Simulation summary

At the PBEsol level, ZrNi₂In₅ (I4/mmm) ((001)-plane biaxial strain: +1%) shows a mean atomic volume of 18.5 Å^3/atom. According to r²SCAN, TiSnPt2S8 (C2/m) (-0.8% uniaxial strain along [001]) has a harmonic mean of the directional hole effective masses of 0.789 m_0, an E(ε) − E(0) of 0.383 meV per atom and a σ (uniaxial, tension positive) of -0.635 GPa.